formula; symmetry; system; method; remark; E − E(P3m1 order, 17% unlike pairs) [meV/atom]
In4Se3S; P-6m2; -; r2SCANh; doubtful: it includes the strain energy of another functional's geometry; 0.380
Ga₂AlN₃; P3m1; P3m1 chemical order, 33% hetero-pairs; DFT (PBE); doubtful: it includes the strain energy of another functional's geometry; 0.940
ordered Mg₀.₅Zn₀.₅O; P3m1; P3m1 chemical order, 50% hetero-pairs; PBE+D3; doubtful: it includes the strain energy of another functional's geometry; -11.38
YSc3Al2N6; P3m1; P3m1 order with 8% unlike pairs; r2SCAN meta-GGA; -; 2.371
MgZn2O3; P63mc; -; BLYP; -; -2.669
ordered Ga₀.₅Al₀.₅As; P3m1; P3m1 chemical order, 50% hetero-pairs; SevenNet-l3i5 (machine-learned potential); -; -2.408
Ga₂AlSb₃; P6₃mc; -; r2SCANh; doubtful: it includes the strain energy of another functional's geometry; 0.996